Mg-doped GaAs (F-43m, 3.4×10²⁰ cm⁻³, 1.56% of Ga sites substituted), periodic array of neutral dopants, at the undoped r2SCAN lattice, no spin-orbit coupling; TASK on r²SCAN geometries (remark: not checked against measurements); Fermi level below the valence band edge: 0.144 eV; Fermi level below the conduction band edge: 1.687 eV
Nb-substituted 2H-MoSe₂ (P63/mmc, 12.5% of the Mo sublattice, 2.0×10²¹ dopants/cm³), bulk layered crystal, periodic array of neutral dopants, at the undoped r2SCAN+rVV10 lattice, no spin-orbit coupling; LAK on r²SCAN+rVV10 geometries (remark: not checked against measurements); Fermi level below the valence band edge (undoped host with as many holes in rigid bands): 0.464 eV; density of states at the Fermi level (undoped host with as many holes in rigid bands): 1.3e+22 per eV per cm³
C-doped InAs (F-43m, 6.6×10²⁰ cm⁻³, 3.7% of As sites substituted), periodic array of neutral dopants, at the undoped r2SCAN+rVV10 lattice, no spin-orbit coupling; r2SCAN (remark: not checked against measurements); Fermi level below the valence band edge: 0.190 eV; Fermi level below the conduction band edge: 0.212 eV
GaAs (F-43m) with Mg on 3.12% of the Ga sites (6.9×10²⁰ cm⁻³), periodic array of neutral dopants, at the undoped r2SCAN lattice, no spin-orbit coupling; r2SCAN (remark: not checked against measurements); Fermi level below the valence band edge (undoped host with as many holes in jellium): 0.224 eV
InAs (F-43m) with 6.25% of the As atoms replaced by C (1.1×10²¹ cm⁻³), periodic array of neutral dopants, at the undoped r2SCAN+rVV10 lattice, no spin-orbit coupling; r2SCAN (remark: not checked against measurements; the doped cell's gap is inverted); Fermi level below the valence band edge: 0.264 eV; Fermi level below the conduction band edge: 0.247 eV
In-doped Ge (Fd-3m, 2.0×10²⁰ cm⁻³, 0.463 at.% substitutional In), periodic array of neutral dopants, at the undoped r2SCAN lattice, no spin-orbit coupling, conduction band edge taken at L; r2SCAN (remark: not checked against measurements); Fermi level below the valence band edge (undoped host with as many holes in rigid bands): 0.153 eV; density of states at the Fermi level (undoped host with as many holes in rigid bands): 2.1e+21 per eV per cm³
2H-MoSe2 (P63/mmc) with P on 2.08% of the Se sites (6.7×10²⁰ cm⁻³), bulk layered crystal, periodic array of neutral dopants, at the undoped r2SCAN+rVV10 lattice, no spin-orbit coupling; r²SCAN on r²SCAN+rVV10 geometries (remark: not checked against measurements); Fermi level below the valence band edge (undoped host with as many holes in rigid bands): 0.287 eV; density of states at the Fermi level (undoped host with as many holes in rigid bands): 3.8e+21 per eV per cm³
Al-doped SiGe (F-43m, 8.7×10²⁰ cm⁻³, 3.7% of Si sites substituted), ordered alloy, periodic array of neutral dopants, at the undoped r2SCAN lattice, no spin-orbit coupling; HSE06 on r²SCAN geometries (remark: not checked against measurements); Fermi level below the valence band edge (undoped host with as many holes in jellium): 0.334 eV
Mg-doped InAs (F-43m, 2.8×10²⁰ cm⁻³, 1.56% of In sites substituted), periodic array of neutral dopants, at the undoped r2SCAN+rVV10 lattice, no spin-orbit coupling; TASK on r²SCAN geometries (remark: not checked against measurements); Fermi level below the valence band edge (undoped host with as many holes in rigid bands): 0.119 eV; density of states at the Fermi level (undoped host with as many holes in rigid bands): 3.6e+21 per eV per cm³
Si (Fd-3m) with B on 0.463% of the Si sites (2.3×10²⁰ cm⁻³), periodic array of neutral dopants, at the undoped r2SCAN lattice, no spin-orbit coupling; LAK on r²SCAN geometries (remark: not checked against measurements); Fermi level below the valence band edge: 0.115 eV; Fermi level below the conduction band edge: 1.242 eV
Si₃Ge:In (P-4m2, 12.5% of Ge sites, [In] = 1.5×10²¹ cm⁻³), ordered alloy, periodic array of neutral dopants, at the undoped r2SCAN lattice, no spin-orbit coupling; LAK on r²SCAN geometries (remark: not checked against measurements); Fermi level below the valence band edge: 0.381 eV; Fermi level below the conduction band edge: 1.112 eV
B-doped SiGe (F-43m, 8.7×10²⁰ cm⁻³, 3.7% of Si sites substituted), ordered alloy, periodic array of neutral dopants, at the undoped r2SCAN lattice, no spin-orbit coupling; TASK on r²SCAN geometries (remark: not checked against measurements); Fermi level below the valence band edge (undoped host with as many holes in jellium): 0.364 eV
Be-doped GaAs (F-43m, 6.9×10²⁰ cm⁻³, 3.12% of Ga sites substituted), periodic array of neutral dopants, at the undoped r2SCAN lattice, no spin-orbit coupling; r2SCAN (remark: not checked against measurements); Fermi level below the valence band edge: 0.221 eV; Fermi level below the conduction band edge: 1.178 eV
2H-WSe₂:As (P63/mmc, [As] = 3.2×10²⁰ cm⁻³, 1% of Se sites), bulk layered crystal, periodic array of neutral dopants, at the undoped r2SCAN+rVV10 lattice, no spin-orbit coupling; LAK on r²SCAN+rVV10 geometries (remark: not checked against measurements); Fermi level below the valence band edge (undoped host with as many holes in rigid bands): 0.207 eV; density of states at the Fermi level (undoped host with as many holes in rigid bands): 2.4e+21 per eV per cm³
InP (F-43m) with Cd on 3.7% of the In sites (7.3×10²⁰ cm⁻³), periodic array of neutral dopants, at the undoped r2SCAN+rVV10 lattice, no spin-orbit coupling; LAK on r²SCAN geometries (remark: not checked against measurements); Fermi level below the valence band edge: 0.180 eV; Fermi level below the conduction band edge: 1.735 eV
Al-doped Ge (Fd-3m, 6.8×10²⁰ cm⁻³, 1.56 at.% substitutional Al), periodic array of neutral dopants, at the undoped r2SCAN lattice, no spin-orbit coupling, conduction band edge taken at L; TASK on r²SCAN geometries (remark: not checked against measurements); Fermi level below the valence band edge (undoped host with as many holes in jellium): 0.360 eV
InP (F-43m) with Cd on 3.12% of the In sites (6.1×10²⁰ cm⁻³), periodic array of neutral dopants, at the undoped r2SCAN+rVV10 lattice, no spin-orbit coupling; LAK on r²SCAN geometries (remark: not checked against measurements); Fermi level below the valence band edge (undoped host with as many holes in rigid bands): 0.166 eV; density of states at the Fermi level (undoped host with as many holes in rigid bands): 5.7e+21 per eV per cm³
B-doped SiGe (F-43m, 8.7×10²⁰ cm⁻³, 3.7% of Ge sites substituted), ordered alloy, periodic array of neutral dopants, at the undoped r2SCAN lattice, no spin-orbit coupling; LAK on r²SCAN geometries (remark: not checked against measurements); Fermi level below the valence band edge (undoped host with as many holes in jellium): 0.320 eV
As-substituted 2H-MoSe₂ (P63/mmc, 6.25% of the Se sublattice, 2.0×10²¹ dopants/cm³), bulk layered crystal, periodic array of neutral dopants, at the undoped r2SCAN+rVV10 lattice, no spin-orbit coupling; TASK on r²SCAN+rVV10 geometries (remark: not checked against measurements; the sampled k-points may miss some valleys); Fermi level below the valence band edge (undoped host with as many holes in jellium): 0.479 eV
2H-WS₂:As (P63/mmc, [As] = 7.7×10²⁰ cm⁻³, 2.08% of S sites), bulk layered crystal, periodic array of neutral dopants, at the undoped r2SCAN+rVV10 lattice, no spin-orbit coupling; HSE06 on r²SCAN+rVV10 geometries (remark: not checked against measurements); Fermi level below the valence band edge: 0.452 eV; Fermi level below the conduction band edge: 1.932 eV
InAs (F-43m) with 6.25% of the In atoms replaced by Cd (1.1×10²¹ cm⁻³), periodic array of neutral dopants, at the undoped r2SCAN+rVV10 lattice, no spin-orbit coupling; r2SCAN (remark: not checked against measurements); Fermi level below the valence band edge: 0.263 eV; Fermi level below the conduction band edge: 0.408 eV
Ta-substituted 2H-WS₂ (P63/mmc, 12.5% of the W sublattice, 2.3×10²¹ dopants/cm³), bulk layered crystal, periodic array of neutral dopants, at the undoped r2SCAN+rVV10 lattice, no spin-orbit coupling; r²SCAN on r²SCAN+rVV10 geometries (remark: not checked against measurements); Fermi level below the valence band edge (undoped host with as many holes in rigid bands): 0.729 eV; density of states at the Fermi level (undoped host with as many holes in rigid bands): 9.6e+21 per eV per cm³
SiGe (F-43m) with Al on 3.7% of the Ge sites (8.7×10²⁰ cm⁻³), ordered alloy, periodic array of neutral dopants, at the undoped r2SCAN lattice, no spin-orbit coupling; HSE06 on r²SCAN geometries (remark: not checked against measurements); Fermi level below the valence band edge (undoped host with as many holes in jellium): 0.334 eV
Ta-substituted 2H-MoTe₂ (P63/mmc, 12.5% of the Mo sublattice, 1.6×10²¹ dopants/cm³), bulk layered crystal, periodic array of neutral dopants, at the undoped r2SCAN+rVV10 lattice, no spin-orbit coupling; TASK on r²SCAN+rVV10 geometries (remark: not checked against measurements); Fermi level below the valence band edge (undoped host with as many holes in rigid bands): 0.224 eV; density of states at the Fermi level (undoped host with as many holes in rigid bands): 1.6e+22 per eV per cm³
Si₃Ge:Ga (P-4m2, 12.5% of Ge sites, [Ga] = 1.5×10²¹ cm⁻³), ordered alloy, periodic array of neutral dopants, at the undoped r2SCAN lattice, no spin-orbit coupling; HSE06 on r²SCAN geometries (remark: not checked against measurements); Fermi level below the valence band edge (undoped host with as many holes in jellium): 0.434 eV
SiGe (F-43m) with 6.25% of the Si atoms replaced by B (1.5×10²¹ cm⁻³), ordered alloy, periodic array of neutral dopants, at the undoped r2SCAN lattice, no spin-orbit coupling; HSE06 on r²SCAN geometries (remark: not checked against measurements); Fermi level below the valence band edge (undoped host with as many holes in rigid bands): 0.446 eV; density of states at the Fermi level (undoped host with as many holes in rigid bands): 5.4e+21 per eV per cm³
2H-MoS2 (P63/mmc) with As on 2.08% of the S sites (7.7×10²⁰ cm⁻³), bulk layered crystal, periodic array of neutral dopants, at the undoped r2SCAN+rVV10 lattice, no spin-orbit coupling; HSE06 on r²SCAN+rVV10 geometries (remark: not checked against measurements); Fermi level below the valence band edge (undoped host with as many holes in rigid bands): 0.408 eV; density of states at the Fermi level (undoped host with as many holes in rigid bands): 3.2e+21 per eV per cm³
2H-WS₂:P (P63/mmc, [P] = 3.7×10²⁰ cm⁻³, 1% of S sites), bulk layered crystal, periodic array of neutral dopants, at the undoped r2SCAN+rVV10 lattice, no spin-orbit coupling; TASK on r²SCAN+rVV10 geometries (remark: not checked against measurements); Fermi level below the valence band edge (undoped host with as many holes in rigid bands): 0.280 eV; density of states at the Fermi level (undoped host with as many holes in rigid bands): 2e+21 per eV per cm³
2H-MoSe₂:Nb (P63/mmc, [Nb] = 6.7×10²⁰ cm⁻³, 4.17% of Mo sites), bulk layered crystal, periodic array of neutral dopants, at the undoped r2SCAN+rVV10 lattice, no spin-orbit coupling; r²SCAN on r²SCAN+rVV10 geometries (remark: not checked against measurements; the sampled k-points may miss some valleys); Fermi level below the valence band edge: 0.250 eV; Fermi level below the conduction band edge: 1.217 eV
InP (F-43m) with 6.25% of the P atoms replaced by Ge (1.2×10²¹ cm⁻³), periodic array of neutral dopants, at the undoped r2SCAN+rVV10 lattice, no spin-orbit coupling; TASK on r²SCAN geometries (remark: not checked against measurements); Fermi level below the valence band edge (undoped host with as many holes in jellium): 0.283 eV
2H-WS2 (P63/mmc) with V on 4.17% of the W sites (7.7×10²⁰ cm⁻³), bulk layered crystal, periodic array of neutral dopants, at the undoped r2SCAN+rVV10 lattice, no spin-orbit coupling; LAK on r²SCAN+rVV10 geometries (remark: not checked against measurements); Fermi level below the valence band edge: 0.402 eV; Fermi level below the conduction band edge: 1.534 eV
Ga-doped Si (Fd-3m, 9.2×10²⁰ cm⁻³, 1.85 at.% substitutional Ga), periodic array of neutral dopants, at the undoped r2SCAN lattice, no spin-orbit coupling; LAK on r²SCAN geometries (remark: not checked against measurements); Fermi level below the valence band edge (undoped host with as many holes in jellium): 0.283 eV